DFT results

PBEsol predicts that Co-site Ni in CoFe₂ [#139] (1 in 9) has a near-Fermi-level density of states (DOS, window half-width ≈ 0.4 eV) of 0.757 states/eV per atom, a spin polarization around the Fermi energy of -37.63 %, a net μ_spin per cell of 61.11 Bohr magnetons and a maximum site-projected spin moment of 2.622 Bohr magnetons.
PET-MAD-S 1.6 (machine-learned potential) predicts that a neutral Y vacancy (next to 2 As, 1 P and 3 Te) in Y6As2PTe3 [P-1] (36-atom cell, from the pure elements) has a formation energy E_f of 2.2 eV.
HSE06 gives O₆RuSr₂Zn [#12] a maximum site-projected spin moment of 1.386 Bohr magnetons.
r2SCAN+SOC predicts that the (010) face of BiPSr₂Zn [#11] (6.7 Å film) has a valence band maximum below the vacuum level of 3.8 eV.
SevenNet-l3i5 (machine-learned potential) predicts that Ge-site Co in wurtzite-derived GeMgN₂ (1 in 8) has a substitution energy E_sub of 3.2 eV.
HSE06 gives B substituting for N in Hf5Zr2N2 [C2/m] (1 in 8) a near-Fermi-level density of states (DOS, window half-width ≈ 0.4 eV) of 0.646 states/eV per atom.
LDA gives La₂MgSn₈ [#65] a near-Fermi-level density of states (DOS, window half-width ≈ 0.4 eV) of 0.503 states/eV per atom.
rVV10 gives a two-dimensional crystal of Br₆Cd₂Sn [#12] (2 layers) a valence band maximum below the vacuum level of 6.5 eV.
r2SCAN predicts that the (101) surface of SrMgZn [P4/nmm] (7.9 Å film) has a work function Φ of 3.4 eV.
optB88-vdW predicts that Ni-site Co in NiPtV₆ [#200] (1 in 4) has a near-Fermi-level density of states (DOS, window half-width ≈ 0.4 eV) of 1.272 states/eV per atom.
r2SCAN+D3(BJ)-ATM gives the neutral Ag self-interstitial in AgInMg₂S₄ [#8] (32-atom cell, from the pure elements) (remark: doubtful: it includes the strain energy of another functional's geometry) a formation energy E_f of 1.9 eV.
HSEsol+SOC predicts that the (100) face of Ir₂Pt [#139] (6.8 Å film) has a work function Φ of 5.0 eV.
PBEsol gives Si-site Ge (13-fold site) in Si₄Zr₅ [#193] (1 in 16) a substitution energy E_sub of 0.0 eV.
HSE06 gives the (100) face of AlGa₂Mn₃ [#65] (7.6 Å film) (remark: doubtful) a near-Fermi-level density of states (DOS, window half-width ≈ 0.2 eV) of 0.306 states/eV per atom and a spin polarization around the Fermi energy of -32.76 %.
HISS+SOC gives ordered InP₀.₅Sb₀.₅ [#8] a calculated lowest direct bandgap of 0.658 eV and an orientationally averaged effective hole mass (harmonic average) of 0.102 m0.
HSE06 predicts that In-site Tl in BiInTe₂ [#160] (1 in 7) has a calculated largest energy gap near the Fermi level of 0.590 eV and a calculated electronic gap between occupied and empty levels of 0.590 eV.